crystal & symmetry & case & method & remark & change in unrelaxed cleavage energy per W atom with respect to the pristine crystal [eV] & σ_max of the rigid traction–separation curve (estimated at the r²SCAN peak position) [GPa] & relative change in peak traction compared with the pure crystal, estimated at the r2SCAN peak opening [%] \\
\hline
ruthenium (Ru) & P6_3/mmc & cleavage fracture on a (0001) plane decorated with W_Ru substitutional defects, Γ_W = 3.95 nm⁻² (1 per 4 primitive 2D cells), cell charge q = 0, cleaved between atomic planes spaced by 2.13 Å & r²SCAN+rVV10 on r²SCAN geometries & not checked against measurements & 0.22 & 43.0 & 2.4 \\